Calculated properties

rock-salt MgSe (Fm-3m) was studied in r2SCAN+rVV10, where its position of the strongest infrared absorption line equals 189 1/cm, its integrated molar absorption coefficient of the strongest IR line equals 913 km/mol per formula unit, its total integrated infrared absorption intensity per unit volume equals 22.49 km/mol per Å³, its strongest IR peak intensity normalized to the sum of all IR intensities equals 100 % and its ω_max(Γ) without LO-TO splitting equals 189 1/cm.

Within r2SCAN+D4, (POCl3)(Cl2) (P21/m) (remark: with a line 83% as strong at 572 cm⁻¹) is found to have a position of the strongest infrared absorption line of 1263 1/cm.

BaReO3 (Pm-3m) was studied in PBEsol, where its position of the strongest infrared absorption line equals 582 1/cm, its integrated molar absorption coefficient of the strongest IR line equals 5137 km/mol per formula unit, its total integrated infrared absorption intensity per unit volume equals 109.77 km/mol per Å³, its strongest IR peak intensity normalized to the sum of all IR intensities equals 73 % and its ω_max(Γ) without LO-TO splitting equals 582 1/cm.

ZnSn2Cl6 (R3) was studied in r2SCAN+rVV10 (remark: with a line 85% as strong at 144 cm⁻¹), where its position of the strongest infrared absorption line equals 179 1/cm.

PSF3 (Pnma) was studied in r2SCAN+D4, where its position of the strongest infrared absorption line equals 949 1/cm, its integrated molar absorption coefficient of the strongest IR line equals 502 km/mol per formula unit, its total integrated infrared absorption intensity per unit volume equals 13.84 km/mol per Å³ and its ω_max(Γ) without LO-TO splitting equals 1011 1/cm.

WBO3 (R-3c) was studied in PBEsol+U, where its position of the strongest infrared absorption line equals 1234 1/cm, its integrated molar absorption coefficient of the strongest IR line equals 2836 km/mol per formula unit, its total integrated infrared absorption intensity per unit volume equals 78.85 km/mol per Å³, its strongest IR peak intensity normalized to the sum of all IR intensities equals 70 % and its ω_max(Γ) without LO-TO splitting equals 1270 1/cm.

AgBS3 (P21/c) was studied in r2SCAN, where its position of the strongest infrared absorption line equals 591 1/cm, its integrated molar absorption coefficient of the strongest IR line equals 376 km/mol per formula unit, its total integrated infrared absorption intensity per unit volume equals 8.91 km/mol per Å³, its strongest IR peak intensity normalized to the sum of all IR intensities equals 43 % and its ω_max(Γ) without LO-TO splitting equals 745 1/cm.